According to MS-B86bl, CAsO3 (R-3m) has an electron effective mass of 0.31 mₑ.
At the PBEsol level, Rb2SiGeH6 (Pm) shows a bulk modulus B of 13 GPa.
At the HSE06 level, Al6CuRu (Cmmm) shows a theoretical band gap of 0.00 eV.
According to PET-MAD-S 1.6 (machine-learned potential), Ca2CuZn3 (R-3m) has a cell volume per atom of 19.0 Å³/atom.